DFT results

1. monoclinic ZrO₂ in #14, Pd_Zr, charge -3, spin 1/2, about C1 symmetry, nucleus: O with 4 Zr at 2.10 to 2.31 Å, 4.59 Å from the atom with the most spin: r²SCAN on HSE06 geometries quadrupole coupling eQVzz/h of ¹⁷O -0.74 MHz, net spin on the atom (in its Voronoi cell) 0.006 electrons
2. monoclinic HfO₂ in #14, Al_Hf–Ta_Hf, charge -1, spin 1/2, about C1 symmetry, nucleus: O with 1 Al at 2.10 Å, 2 Hf at 2.15 to 2.36 Å and 1 Ta at 2.23 Å, 2.23 Å from the atom with the most spin: r²SCAN on HSE06 geometries quadrupole coupling eQVzz/h of ¹⁷O 1.59 MHz, net spin on the atom (in its Voronoi cell) 0.031 electrons
3. MgO (magnesium oxide) in #225, Ga_Mg–Ti_Mg, charge -1, spin 1, about C2v symmetry, nucleus: O with 5 Mg at 1.97 to 2.15 Å, 3.63 Å from the atom with the most spin, mean of 2 alike: r²SCAN on HSE06 geometries quadrupole coupling eQVzz/h of ¹⁷O 0.71 MHz, net spin on the atom (in its Voronoi cell) 0.003 electrons
4. rutile GeO₂ in #136, Ir_Ge, charge 0, spin 1/2, about D2h symmetry, nucleus: O with 3 Ge at 1.86 to 1.92 Å, 3.47 Å from the atom with the most spin, mean of 4 alike: r²SCAN on HSE06 geometries quadrupole coupling eQVzz/h of ¹⁷O 7.80 MHz, net spin on the atom (in its Voronoi cell) 0.001 electrons
5. HfZrO4 in Pc, La on Hf's site next to a vacancy of O, polar orthorhombic phase, Hf and Zr in alternate (001) planes, charge 0, spin 1/2, on the O site with 2 Hf and 1 Zr at a mean 2.11 Å, about C1 symmetry, nucleus: O with 2 Hf at 2.08 to 2.33 Å and 2 Zr at 2.17 to 2.23 Å, 2.23 Å from the atom with the most spin: r²SCAN on HSE06 geometries (remark: the sign means little, as η is near 1) quadrupole coupling eQVzz/h of ¹⁷O -1.01 MHz
6. rutile TiO₂, Ni_Ti, charge +2, spin 1, about Cs symmetry, nucleus: O with 3 Ti at 1.93 to 2.04 Å, 2.75 Å from the atom with the most spin: r²SCAN on HSE06 geometries (remark: a lower, rearranged state exists; the ground state is unsure) quadrupole coupling eQVzz/h of ¹⁷O -1.49 MHz, net spin on the atom (in its Voronoi cell) 0.059 electrons
7. α-Al2O3 in R-3c, Ca on Al's site next to Cl on O's site, charge +2, spin 1, about C1 symmetry, nucleus: O with 4 Al at 1.88 to 2.11 Å and 1 O at 2.13 Å, 7.16 Å from the atom with the most spin: r²SCAN on HSE06 geometries quadrupole coupling eQVzz/h of ¹⁷O -7.32 MHz, net spin on the atom (in its Voronoi cell) 0.431 electrons
8. monoclinic Ga₂O₃, C_O–Fe_Ga, charge +3, spin 2, on the Ga site with 6 O at a mean 2.00 Å and the O site with 3 Ga at a mean 1.87 Å, about Cs symmetry, nucleus: O with 1 C at 1.29 Å and 1 Ga at 1.96 Å, 2.71 Å from the atom with the most spin, mean of 2 alike: PBEsol on HSE06 geometries (remark: the sign means little, as η is near 1) quadrupole coupling eQVzz/h of ¹⁷O -7.15 MHz
9. hexagonal La₂O₃ in #164, Cr_La, charge 0, spin 3/2, about Cs symmetry, nucleus: O with 1 Cr at 1.86 Å and 3 La at 2.37 to 2.39 Å, 1.86 Å from the atom with the most spin: r²SCAN on HSE06 geometries quadrupole coupling eQVzz/h of ¹⁷O -3.49 MHz, net spin on the atom (in its Voronoi cell) 0.045 electrons
10. cubic Y₂O₃, Ge_Y–V_O, charge 0, spin 1/2, on the Y site with 6 O at a mean 2.28 Å, about C1 symmetry, nucleus: O with 4 Y at 2.21 to 2.35 Å, 3.86 Å from the atom with the most spin: PBEsol on HSE06 geometries (remark: this charge is never the stable one; the sign means little, as η is near 1) quadrupole coupling eQVzz/h of ¹⁷O 0.78 MHz
11. rutile SnO₂ in #136, Mo_Sn, charge +1, spin 1/2, about D2h symmetry, nucleus: O with 3 Sn at 2.05 to 2.08 Å, 3.8 Å from the atom with the most spin, mean of 4 alike: r²SCAN on HSE06 geometries quadrupole coupling eQVzz/h of ¹⁷O 6.45 MHz, net spin on the atom (in its Voronoi cell) 0.007 electrons
12. α-quartz SiO₂, S_O–Zr_Si, charge -1, spin 1/2, about C1 symmetry, nucleus: O with 2 Si at 1.60 to 1.63 Å, 3.64 Å from the atom with the most spin: r²SCAN on HSE06 geometries quadrupole coupling eQVzz/h of ¹⁷O -4.95 MHz, net spin on the atom (in its Voronoi cell) 0.041 electrons
13. HfSiO4 in I41/amd, F on O's site next to interstitial H, charge +1, spin 1/2, about C1 symmetry, nucleus: O with 1 Si at 1.64 Å and 2 Hf at 2.14 to 2.27 Å, 2.19 Å from the atom with the most spin: PBEsol on HSE06 geometries (remark: this charge is never the stable one; the sign means little, as η is near 1) quadrupole coupling eQVzz/h of ¹⁷O -2.73 MHz